Simulation summary

According to r2SCAN on r2SCAN+rVV10 geometries, a vacuum-separated Hf₀.₅Zr₀.₅O₂ (101) slab containing 6 cation planes and constructed from the tetragonal structure (space group P42/nmc) (indexed on a 3.6 × 3.6 × 5.2 Å cell, Hf and Zr in alternate planes, bare, 2 Dy for Hf and 1 O vacancy per 45 Å² cell, dopants in the second cation layer) (remark: not checked against measurements) has a solution energy per Dy from bixbyite-type (C-type) Dy₂O₃, precipitating monoclinic HfO₂ of -0.735 eV per Dy and an E_vac offset change vs. undoped film (dopant-side face − far face) of -1.09 eV.
At the PBEsol on r2SCAN+rVV10 geometries level, an m-HfO₂ (1̄11) slab in vacuum (P21/c, 6 cation layers) (Dy-doped in the first subsurface cation layer, 2 Dy on Hf sites and 1 oxygen vacancy per 44 Å², unpassivated) (remark: not checked against measurements; includes a move of the O vacancy to the surface) shows a solution energy per Dy from bixbyite-type (C-type) Dy₂O₃, precipitating monoclinic HfO₂ of 0.259 eV per Dy and an E_vac offset change vs. undoped film (dopant-side face − far face) of -0.38 eV.